amorphous InGaZnO₄ quenched at 3 K/ps, O atom (neighbours Zn at 1.92 Å (which has 4 O), Zn at 1.96 Å (4 O), In at 2.27 Å (5 O), In at 2.27 Å (6 O); 2.49 Å from the defect) at an O vacancy (charge +2; the missing O was bonded to 2 In and 1 Zn; nearest metals In at 2.2 Å, Zn at 2.5 Å, Ga at 2.9 Å, In at 3.4 Å and Zn at 3.5 Å), 1 eV broadening, energies calibrated against the measured ZnO peak by LAK with a full core hole on r²SCAN geometries (remark: not checked against measurements; a learned potential made the glass) → peak absorption cross section at the oxygen K edge (1st peak out of 4) 0.93 Mb, O K-edge XANES peak height (absolute cross section, 2nd of 4 peaks) 0.78 Mb, σ_abs at the 3rd of 4 O K-edge peaks 0.60 Mb, O K-edge XAS peak cross-section (peak 4 of 4) 0.62 Mb